Calculated properties

- BiGe$_2$SbSeTe$_4$ (space group #8): DFT-LDA (remark: doubtful: the cell and its end members may not have kept one structure) excess enthalpy over a mechanical mixture of Cm Ge$_2$BiSbTe$_5$ and Cm Ge$_2$BiSbSe$_5$ 1.749 meV atom⁻¹